According to PBEsol, Sc6Zn5Si (Cmmm) has a θ_D^el of 394.7 K.
At the PBEsol level, V2W5 (C2/m) shows a θ_D^el of 374.9 K.